DFT results

- Mn3Pt2Fe3 (space group R-3m): PBEsol+DMFT (remark: not the ground state) maximum PM-phase persistent d-shell moment 3.322 μ_B, largest instantaneous d-electron local moment 3.533 μ_B
- C4Te6 (space group P2_1/c): rVV10 (remark: doubtful) hole effective mass mh* harmonically averaged over directions 0.996 m₀